Simulation summary

- Ca5Mg (P-6m2, no. 187), (11-20) facet, film thickness 7.6 Å: r2SCAN+D3(BJ)-ATM (remark: doubtful) density of states N(E) averaged over approximately E_F ± 0.2 eV 1.080 states/eV per atom
- Cu6InSi (Pmm2, no. 25): r²SCAN unit-cell parameter a 4.165 angstrom, cell parameter along the b axis 5.415 angstrom, c-axis length 4.523 angstrom
- BaAu2GaGe (I-4m2, no. 119), indium at the gallium position (In_Ga), dopant: In, 20%: r²SCAN unit-cell parameter a 4.650 angstrom, c-axis length 10.88 angstrom, doped-site bond distance d_avg, averaged over the 4 nearest neighbours 2.767 angstrom, change in average atomic volume 1.555 %
- Mo3Si5C8 (R3m, no. 160): SCAN+rVV10 (remark: doubtful: it includes the strain energy of another functional's geometry) heat of formation 0.13 eV per atom
- CrPt3 (P6_3/mmc, no. 194), (0001) facet, film thickness 4.5 Å: GGA-PBEsol net spin moment 0.66 μB per atom
- HfZr4NbN6 (P3m1, no. 156), hydrogen at the nitrogen position (H_N) (site 6 of 6), substitution level 1/18: TM (remark: doubtful: it includes the strain energy of another functional's geometry) ΔE_sub 1.90 eV
- wurtzite ZnS (P6_3mc, no. 186), chromium at the zinc position (Cr_Zn), dopant: Cr, 25%: SCAN total magnetic moment per cell 4 μB, maximum spin magnetic moment on a single atom 3.727 μB
- Y2Si2O7 (P21/m), W substituting for Y, 1 in 8: rMS-RPBEl (remark: doubtful: it includes the strain energy of another functional's geometry) ΔE_sub 8.81 eV
- HfSn3S6Se2 (C2/m, no. 12), bromine at the sulfur position (Br_S) (next to 3 Sn), substitution level 1/12: r²SCAN unit-cell parameter a 12.95 angstrom, cell parameter along the b axis 7.594 angstrom, c-axis length 7.406 angstrom, doped-site bond distance d_avg, averaged over the 3 nearest neighbours 2.899 angstrom, change in average atomic volume 1.969 %
- Hf2Al2Si2C5 (R3m, no. 160), cadmium at the aluminum position (Cd_Al) (3-fold site), substitution level 1/8: HISS density of states N(E) averaged over approximately E_F ± 0.4 eV 0.102 states/eV per atom
- IrPt3 (Pm-3m, no. 221): r2SCAN+D3(BJ) theoretical electronic band gap 0.00 eV
- Mg2Zn2CdSe4Te (Cm, no. 8): GGA-PBEsol m_h* (harmonic average over directions) 0.410 mₑ, E_mix (ref. Mg2Zn3Se4Te and Mg2Cd3Se4Te, both R3m) 4.131 meV atom⁻¹
- MgBi2O6 (P42/mnm), Mn substituting for Bi, 1 in 8: mBEEF (remark: doubtful: it includes the strain energy of another functional's geometry) ΔE_sub -1.08 eV
- PtCoGe (P3m1, no. 156): GGA-PBEsol heat of formation -0.21 eV per atom
- Sn5Se5S (C2/m, no. 12), (010) facet, film thickness 8.7 Å: HSE density of states N(E) averaged over approximately E_F ± 0.2 eV 0.246 states/eV per atom
- Na2LaSbS4 (P2/m, no. 10): GGA-PBEsol theoretical electronic band gap 1.28 eV
- gamma-WO3, lead at the tungsten position (Pb_W) (site 2 of 2), substitution level 1/8: GGA-PBEsol (remark: doubtful: the moment doesn't fit the electron count, so bands are partly filled on this k-mesh) total magnetic moment per cell 1.761 μB, maximum spin magnetic moment on a single atom 0.159 μB
- MgFe4Rh5 (P4/mmm, no. 123), (110) facet, film thickness 8.4 Å: GGA-PBEsol average nearest-neighbor distance 2.515 angstrom, extent of the slab's atomic coordinates along the surface normal 6.842 angstrom, closest atom–atom distance 2.423 angstrom
- 9R Cu: GGA-PBEsol density of states N(E) averaged over approximately E_F ± 0.2 eV 0.309 states/eV per atom, average Fermi velocity 9.850 10⁵ m/s
- Ga2Al5As7 (Imm2, no. 44): r²SCAN unit-cell parameter a 4.014 angstrom, cell parameter along the b axis 28.09 angstrom, c-axis length 5.674 angstrom
- Ti5NbCo6 (C2/m, no. 12), iridium at the cobalt position (Ir_Co) (next to 5 Co, 2 Nb and 6 Ti), substitution level 1/12: r²SCAN unit-cell parameter a 7.742 angstrom, cell parameter along the b axis 11.75 angstrom, c-axis length 4.072 angstrom, doped-site bond distance d_avg, averaged over the 13 nearest neighbours 2.720 angstrom, change in average atomic volume 1.577 %
- LiZn2AlO4 (I-42m, no. 121), neutral antisite lithium on the aluminum sublattice (Li_Al), 40-atom host supercell: GGA-PBEsol total magnetic moment per cell 1.994 μB, maximum spin magnetic moment on a single atom 0.239 μB
- Nb2Ir2In (P4/mbm, no. 127), (101) facet, film thickness 9.6 Å: HSE density of states N(E) averaged over approximately E_F ± 0.2 eV 0.479 states/eV per atom
- Ba2TiFeO6 (Fm-3m, no. 225), molybdenum at the titanium position (Mo_Ti), substitution level 1/4: r²SCAN (remark: doubtful) ΔE_sub 0.65 eV